With r2SCAN+rVV10, we obtain for the etch step *GaF3 + HCl(g) → *GaF3-Cl + H (on 1 O) (HCl splitting its H-Cl bond) on fluorinated β-Ga2O3(010), with 2.9 terminal F and 8.7 bridging F per nm² (computational cell spanning 1.37 nm² in the surface plane) (remark: not checked against measurements; other bonds change too; the product isn't quite the equation's; the surface is metastable, as it has a lower form) a reverse activation energy of 1.72 eV.
With LDA on rescaled PBEsol geometries, we obtain for the open [11-2] step on the (111) surface of CoSi2 (cobalt disilicide) (CaF2-type, no reconstruction, vicinal (153) with 5.6 Å wide terraces ending in a complete Si-Co-Si trilayer, step one trilayer high, 2nd-lowest-energy edge (PBEsol, mid-range μ), stoichiometric, minimum edge CN = 5 on Si) (remark: the same calculation in r2SCAN+rVV10 missed its lab check) a step formation energy E_step per unit cell along the step of 2006 meV and a step formation energy β per unit length of 309.8 meV/Å.
With DFT (r2SCAN), we obtain for the (111) surface of RhAl (Pm-3m) (15.5 Å slab, relaxed in the 1×1 cell, cut between atomic planes 0.86 Å apart, with Al outermost on one side and Rh on the other, on the side cut with Al outermost, for the Al atom 1.49 Å below the outermost atom) a z − z_bulk (z along the outward surface normal) of 0.13 Å, a lateral displacement relative to the bulk-terminated position of 0.00 Å, a Bader charge of 1.93 e and a minimum Al-Rh distance of 2.512 Å.
With PBE0-D3(BJ)//ωB97X-D3(BJ), we obtain for gaseous ReO3(NH2) (name: amidotrioxorhenium) (remark: not checked against measurements) an ionisation energy (vertical) of 11.04 eV, an adiabatic ionization energy (AIE) of 10.81 eV, an EA_vert of 0.86 eV, an EA_adiab of 1.39 eV and a negative-ion vertical detachment energy of 2.11 eV.
With rev-vdW-DF2, we obtain for the reaction Mo(CH3)Br3* + H* → MoBr3* + CH4* on Mo(110) (remark: this method missed its lab check; the path may rise further; only an estimate, as no saddle converged; a reactant or product has no intact minimum) a reaction barrier referenced to the separately adsorbed reactants of 1.06 eV.
Calculations on Si–C bond scission by water in the low-k SiOCH cluster model SiF3–CH3 under aqueous conditions (associative reaction in pure water with 3 more waters included explicitly, alternative to the lowest route found) with ωB97M-V/SMD//B3LYP-D4 (remark: this method missed its lab check) yield a Δ‡G at 25 °C (greatest increase from the reactants or any preceding local minimum) of 153.8 kJ/mol.
Calculations on the dissociation of gas-phase ScF⁺ into Sc⁺ and F with ωB97M-V//ωB97X-D3(BJ) (remark: not checked against measurements) yield an E_diss at 0 K of 6.12 eV.
With dielectric-dependent range-separated hybrid r2SCAN, we obtain for an adatom of Ni on free-standing monolayer 2H-WSe2 (remark: such values missed their lab check) a donor level (+1/0) above Ev of 0.46 eV, a donor level (+1/0) below Ec of 2.12 eV and a vacuum-referenced (+1/0) charge transition level of -5.31 eV.
With hybrid DFT (HSE06), we obtain for the K_i defect in 2H-tungsten disulfide (P63/mmc, no. 194) a shortest K–S bond length, q = +1 of 2.65 Å.
Calculations on F at the (10-12)[1-210] symmetric tilt grain boundary of hcp Ru (most favorable interstitial site, 1 solute per 0.69 nm² of boundary) with DFT (r2SCAN) (remark: this method missed its lab check) yield a ΔE_seg (bulk Ru substitutional reference, negative = exothermic segregation) of -0.74 eV.
With r2SCAN+rVV10, we obtain for a free-standing (100) film of 6 cation layers cut from monoclinic (P21/c) Hf0.5Zr0.5O2 (Hf and Zr in alternate planes, with 2 HCl taken up on each face per 27 Å² cell) (remark: not checked against measurements) a relative change in interlayer spacing from the bulk value for cation layers 1 and 2 (layer 1 at the surface, mean of the two faces) of -0.5 %, a relative change in interlayer spacing from the bulk value for cation layers 2 and 3 (layer 1 at the surface, mean of the two faces) of -0.1 % and a relative change in interlayer spacing from the bulk value for cation layers 3 and 4 (layer 1 at the surface, mean of the two faces) of 0.0 %.
Calculations on the ligand transfer F* + Si(CH3)4 → CH3* + SiF(CH3)3, which hands CH3 to a top La atom (originally bonded to 9 F) on LaF3 (0001) surface (simulation cell with a 1.33 nm² cross-section parallel to the surface) with r2SCAN+rVV10 (remark: not checked against measurements; includes a rearrangement after desorption; other bonds change too) yield an E_des of the gaseous product of 0.04 eV.